Calculated properties

MoO2(HBr)(NH)Br* → MoO2(NH)Br* + HBr* on the Mo/N-terminated β-Mo2N(001) surface was studied in optB88-vdW//rev-vdW-DF2 (remark: this method puts whole depositions too far uphill; the program warned about an electronic state), where its reaction energy with each species adsorbed separately equals -0.18 eV.